When a W-for-Si substitution in 3C-SiC (charge +2) is calculated with DFT (r2SCAN), the nearest-neighbor W–C distance (4 C atoms) is 1.96 Å and the stretching force constant between tungsten and each of its 4 nearest carbon atoms is 19.6 eV/Å².
When a W interstitial in C (space group Fd-3m) (neutral) is calculated with DFT-PBEsol (remark: from a small supercell, whose images affect the defect strongly), the distance between W and its nearest C neighbour is 1.76 Å, the k_stretch(W–C) for the nearest C is 47.7 eV/Å², the W–C distance (2nd to 4th nearest C atoms) is 1.85 Å, the radial force constant kr between W and each of the 2nd to 4th closest neighbouring C atoms is 38.7 eV/Å², the separation between tungsten and its 5th closest neighboring carbon atom is 1.99 Å and the W–C stretching force constant for the 5th nearest C atom is 21.2 eV/Å².